r²SCAN+rVV10 gives P42/mnm MoO2(001) on P-3m1 SrZn2P2(0001) a minimum interfacial distance of 1.95 Å and an interface dipole of -0.438 eV. r²SCAN+rVV10 predicts that the hexagonal WB₂(101̄2)/cubic SrS(100) interface has a minimum interfacial distance of 2.51 Å and an interface dipole of 1.37 eV.